Simulation summary

r2SCAN predicts that CuPd₁₄Te in Amm2 has a 5p orbital population per Te atom (occupied states) of 3.7 and a centre of gravity of the occupied Te 5p states with respect to the Fermi energy of -5.78 eV.